Computed values

Formula  Space group  System  Theory  Remark  Result
α-Al2O3  R-3c  Cl on O's site next to Cl on O's site, charge +1, spin 1/2, about C1 symmetry, nucleus: O with 4 Al at 1.84 to 1.97 Å, 2.6 Å from the atom with the most spin  PBEsol on HSE06 geometries  this charge is never the stable one  isotropic ¹⁷O HFCC -129 MHz; electron–nuclear dipolar coupling constant T for ¹⁷O (A∥ = A_iso + 2T) -11.0 MHz; ¹⁷O nuclear quadrupole coupling e²Qq/h 1.79 MHz; local spin population from Voronoi analysis 0.094 electrons
monoclinic HfO2  P21/c  Lu on Hf's site next to Zr on Hf's site, charge +1, spin 1, about C1 symmetry, nucleus: O with 2 Hf at 2.12 to 2.13 Å, 1 Zr at 2.17 Å and 1 O at 2.34 Å, 5.04 Å from the atom with the most spin  DD-PBE0 on HSE06 geometries  -  isotropic ¹⁷O HFCC -25.6 MHz; electron–nuclear dipolar coupling constant T for ¹⁷O (A∥ = A_iso + 2T) -36.3 MHz; ¹⁷O nuclear quadrupole coupling e²Qq/h -7.59 MHz; local spin population from Voronoi analysis 0.457 electrons
beta-Ga2O3  C2/m, No. 12  Li dopant on a Ga site complexed with a Hf dopant on a Ga site, charge +1, spin 1, on the Ga site with 4 O at a mean 1.84 Å and the Ga site with 6 O at a mean 2.00 Å, about C1 symmetry, nucleus: O with 1 Li at 1.94 Å and 2 Ga at 2.01 to 2.02 Å, with the most spin  DD-PBE0 on HSE06 geometries  -  isotropic ¹⁷O HFCC -24.9 MHz; electron–nuclear dipolar coupling constant T for ¹⁷O (A∥ = A_iso + 2T) -67.5 MHz; ¹⁷O nuclear quadrupole coupling e²Qq/h -14.9 MHz; local spin population from Voronoi analysis 0.929 electrons
ZrHfO4  Pc, No. 7  Sr dopant on a Hf site, polar orthorhombic phase, Hf and Zr in alternate (001) planes, charge -1, spin 1/2, about C1 symmetry, nucleus: O with 2 Hf at 2.04 to 2.14 Å and 1 Zr at 2.16 Å, 4.56 Å from the atom with the most spin  HSE06 hybrid DFT  this charge is never the stable one  isotropic ¹⁷O HFCC -2.63 MHz; electron–nuclear dipolar coupling constant T for ¹⁷O (A∥ = A_iso + 2T) -2.72 MHz; ¹⁷O nuclear quadrupole coupling e²Qq/h 1.56 MHz; asymmetry of the EFG tensor 0.55; local spin population from Voronoi analysis 0.015 electrons; Np↑ − Np↓ in the atom's PAW sphere 0.013 electrons
alpha-quartz SiO2  P3221  As on Si's site next to Hf on Si's site, charge 0, spin 1/2, about C1 symmetry, nucleus: O with 1 Si at 1.62 Å and 1 As at 1.79 Å, 1.79 Å from the atom with the most spin  r2SCAN on HSE06 geometries  this charge is never the stable one; in a test radical the isotropic part was over 25% off the all-electron value  isotropic ¹⁷O HFCC -143 MHz; electron–nuclear dipolar coupling constant T for ¹⁷O (A∥ = A_iso + 2T) -32.1 MHz
monoclinic ZrO2  P2_1/c, No. 14  Rh dopant on a Zr site, charge 0, spin 1/2, about C1 symmetry, nucleus: O with 1 Rh at 1.90 Å and 2 Zr at 2.10 to 2.19 Å, 1.9 Å from the atom with the most spin  PBEsol on HSE06 geometries  -  isotropic ¹⁷O HFCC -6.67 MHz; electron–nuclear dipolar coupling constant T for ¹⁷O (A∥ = A_iso + 2T) -22.4 MHz; ¹⁷O nuclear quadrupole coupling e²Qq/h -4.76 MHz; local spin population from Voronoi analysis 0.147 electrons